Task: estimate the optB88-vdW//rev-vdW-DF2 result for the reaction HCl* → Cl* + H* on Si-terminated PtSi(011) (axes b < a < c) precovered with 7.6 Pt per nm² (1.58 nm² cell) (remark: the same calculation in rev-vdW-DF2 missed its lab check on clean surfaces' barriers; the surface itself rearranges; the layer rearranges into a lower form than its reference; the layer has a lower arrangement that the search missed; the saddle has no imaginary mode on a rigid slab).
Answer: reverse activation barrier from the separately adsorbed products 1.50 eV

Q: What does optB88-vdW//rev-vdW-DF2 give for the reaction MoCp(CO)2* → Mo(CO)2* + (Cp)* on Mo(110) precovered with 11.4 O per nm² (1.75 nm² cell) (remark: the same calculation in rev-vdW-DF2 missed its lab check on clean surfaces' barriers; the layer rearranges into a higher form than its reference, and a lower one may exist; the layer has a lower arrangement that the search missed; the barrier may be far too high, as the path may not begin at the reactant's lowest pose; the surface itself rearranges; the saddle is mainly another motion than the bond's breaking)?
A: The reverse activation barrier from the separately adsorbed products is 1.23 eV.

Q: What does rev-vdW-DF2 give for the reaction SiH3SiH2* → SiH3* + SiH2* on Ru/Si-terminated CsCl-type RuSi(110) precovered with 8.2 Si per nm² (0.97 nm² cell) (remark: this method missed its lab check on clean surfaces' barriers; a pose with a barely broken bond is lower; an adsorbed state may be short-lived)?
A: The reverse activation barrier from the separately adsorbed products is 1.11 eV.

Task: estimate the RPBE//rev-vdW-DF2 result for the reaction CH3OH* → CH2OH* + H* on Ir(111) precovered with 3.9 CO per nm² (1.03 nm² cell).
Answer: reverse activation barrier from the separately adsorbed products 0.85 eV and energy of the transition state less that on the clean surface, both relative to the gas 0.58 eV